DFT results

Calculations on indium-doped tetragonal HfO2 (space group P42/nmc) with In on 6.25% of its cation sites and compensating vacancies on 1.56% of its O sites (coherent with the (111) plane of the polar phase at 0% biaxial strain, in its own most stable orientation, one SQS supercell (Hf30In2O63)) with r²SCAN (remark: not checked against measurements; the tetragonal cell is distorted, and is tetragonal only on average) yield a short lattice constant of the pseudocubic cell of 5.064 angstrom, an intermediate edge length of the pseudocubic cell of 5.086 angstrom and a pseudocubic long-axis length of 5.206 angstrom.
With r²SCAN, we obtain for tetragonal P42/nmc Hf0.5Zr0.5O2 with Si substituting 6.25% of the cations (coherent with the (001) plane of the polar phase at +2% biaxial strain, in its own most stable orientation, one SQS supercell (Hf15Zr15Si2O64)) (remark: not checked against measurements; the tetragonal cell is distorted, and is tetragonal only on average) a short lattice constant of the pseudocubic cell of 5.024 angstrom, an intermediate edge length of the pseudocubic cell of 5.135 angstrom and a pseudocubic long-axis length of 5.426 angstrom.
With r2SCAN+rVV10, we obtain for Hf0.5Zr0.5O2 (polar orthorhombic Pca2₁) doped with Al on 6.25% of the cation sublattice and charge-balanced by vacancies on 1.56% of O sites (coherent with the (111) plane of the polar phase at +3% biaxial strain, in its own most stable orientation, one SQS supercell (Hf15Zr15Al2O63)) (remark: not checked against measurements; the best-oriented polar phase is strongly distorted) a short lattice constant of the pseudocubic cell of 5.080 angstrom, an intermediate edge length of the pseudocubic cell of 5.124 angstrom and a pseudocubic long-axis length of 5.245 angstrom.
With r²SCAN, we obtain for HfO2 (Pbcn, SG 60) with scandium at 6.25% of cation sites, charge neutrality being kept by oxygen vacancies at 1.56% of oxygen sites (stress-free, Hf30Sc2O63 SQS supercell, one configuration) (remark: not checked against measurements) a short lattice constant of the pseudocubic cell of 4.911 angstrom, an intermediate edge length of the pseudocubic cell of 5.227 angstrom and a pseudocubic long-axis length of 5.724 angstrom.
With DFT-LDA, we obtain for antipolar orthorhombic (Pbca) Hf0.5Zr0.5O2 doped with 6.25 cat.% B, charge-compensated by oxygen vacancies on 1.56% of the O sites (stress-free, Hf15Zr15B2O63 SQS supercell, one configuration) (remark: not checked against measurements) a short lattice constant of the pseudocubic cell of 4.998 angstrom, an intermediate edge length of the pseudocubic cell of 5.000 angstrom and a pseudocubic long-axis length of 5.176 angstrom.
With GGA-PBEsol, we obtain for zinc-doped tetragonal Hf0.5Zr0.5O2 (space group P42/nmc) with Zn on 3.12% of its cation sites and compensating vacancies on 1.56% of its O sites (coherent with the (111) plane of the polar phase at -2% biaxial strain, in its own most stable orientation, one SQS supercell (Zr16Hf15ZnO63)) (remark: not checked against measurements; the tetragonal cell is distorted, and is tetragonal only on average) a short lattice constant of the pseudocubic cell of 5.069 angstrom, an intermediate edge length of the pseudocubic cell of 5.084 angstrom and a pseudocubic long-axis length of 5.222 angstrom.
Calculations on monoclinic (P21/c) ZrO2 with Ca on 6.25% of the cation sites and compensating vacancies on 3.12% of the O sites (clamped to the polar phase's (111) plane at +2% biaxial strain, in its own lowest orientation, one quasi-random Zr30Ca2O62 cell) with GGA-PBEsol (remark: not checked against measurements) yield a short lattice constant of the pseudocubic cell of 4.999 angstrom, an intermediate edge length of the pseudocubic cell of 5.138 angstrom and a pseudocubic long-axis length of 5.330 angstrom.
Calculations on tetragonal (P42/nmc) HfO2 (clamped to the polar phase's (011) plane at +3% biaxial strain, in its own lowest orientation) with r²SCAN (remark: not checked against measurements; the tetragonal cell is distorted, and is tetragonal only on average) yield a short lattice constant of the pseudocubic cell of 5.048 angstrom, an intermediate edge length of the pseudocubic cell of 5.048 angstrom and a pseudocubic long-axis length of 5.404 angstrom.